Computed values

compound & symmetry & case & method & result & experiment \\
\hline
Ga$_3$In$_3$Sc$_2$N$_8$ & Cm, no. 8 & - & DFT-HSE06 & unit-cell parameter a 12.31 angstrom; b-axis lattice constant 3.394 angstrom; lattice parameter c 11.83 angstrom & - \\
HfPt2Ni & P4/mmm & Ta substituting for Hf, 1 in 8 & DFT-r2SCAN & unit-cell parameter a 3.930 angstrom; lattice parameter c 3.880 angstrom; mean distance between the dopant and its 12 nearest neighbours 2.733 angstrom; volume change per atom -0.327 % & - \\
IrFeCaP$_2$ & I$\bar{4}$m2, no. 119 & - & DFT-r2SCAN & unit-cell parameter a 3.916 angstrom; lattice parameter c 9.827 angstrom & - \\
NbMn4In & F-43m & Hg substituting for In, 1 in 4 & DFT-PBEsol & unit-cell parameter a 6.780 angstrom; mean distance between the dopant and its 16 nearest neighbours 2.838 angstrom; volume change per atom -0.120 % & - \\
Nb$_6$TaC$_2$N$_5$ & P$\bar{6}$m2, no. 187 & - & DFT-r2SCAN & unit-cell parameter a 2.979 angstrom; lattice parameter c 20.07 angstrom & - \\
chalcopyrite CdSiAs2 & I-42d & Ni substituting for Si, 1 in 10 & DFT-r2SCAN & unit-cell parameter a 5.882 angstrom; lattice parameter c 11.03 angstrom; mean distance between the dopant and its 4 nearest neighbours 2.288 angstrom; volume change per atom -0.430 % & - \\
AlPdFeHf & I$\bar{4}$m2, no. 119 & Cd$_{\mathrm{Al}}$, site fraction 1/8 & DFT-PBEsol & unit-cell parameter a 4.372 angstrom; lattice parameter c 6.220 angstrom; mean distance between the dopant and its 8 nearest neighbours 2.749 angstrom; volume change per atom 0.820 % & - \\
Cd$_2$Mg$_2$CsAs$_3$ & P$\bar{4}$m2, no. 115 & K$_{\mathrm{Cs}}$, site fraction 1/4 & DFT-r2SCAN & unit-cell parameter a 4.485 angstrom; lattice parameter c 10.80 angstrom; mean distance between the dopant and its 20 nearest neighbours 4.171 angstrom; volume change per atom -1.221 % & - \\
Ca4Hf4Ge4O19Cl & C2 & - & DFT-r2SCAN & unit-cell parameter a 14.38 angstrom; b-axis lattice constant 9.224 angstrom; lattice parameter c 6.729 angstrom & - \\
AlGa$_5$N$_5$As & P3m1, no. 156 & Zn$_{\mathrm{Ga}}$ (site 1 of 5), site fraction 1/20 & DFT-r2SCAN & unit-cell parameter a 3.281 angstrom; lattice parameter c 16.48 angstrom; mean distance between the dopant and its 4 nearest neighbours 2.046 angstrom; volume change per atom -0.208 % & - \\
TiCo & Pm-3m & - & DFT-PBEsol & unit-cell parameter a 2.940 angstrom & a = 2.986 Å (CsCl type) \\
Pt2AuZn6 & C2/m & - & DFT-r2SCAN & unit-cell parameter a 8.553 angstrom; b-axis lattice constant 3.847 angstrom; lattice parameter c 8.261 angstrom & - \\
SnPbSSe & P2$_1$/m, no. 11 & - & DFT-r2SCAN & unit-cell parameter a 7.415 angstrom; b-axis lattice constant 4.248 angstrom; lattice parameter c 7.481 angstrom & - \\
RuCd$_{11}$Te$_{12}$ & C2, no. 5 & - & DFT-PBEsol & unit-cell parameter a 15.53 angstrom; b-axis lattice constant 8.998 angstrom; lattice parameter c 10.19 angstrom & - \\
SC16 GaAs & Pa-3 & Sn substituting for Ga, 1 in 32 & DFT-r2SCAN & unit-cell parameter a 6.987 angstrom; mean distance between the dopant and its 4 nearest neighbours 2.643 angstrom; volume change per atom 1.109 % & - \\
Y4HfN5 & I4/m & - & DFT-r2SCAN & unit-cell parameter a 7.596 angstrom; lattice parameter c 4.806 angstrom; density 7.237 g/cm3; avg. NN distance r$_{NN}$ 2.332 angstrom; mean N–neighbor distance (6 nearest neighbors) 2.404 angstrom & - \\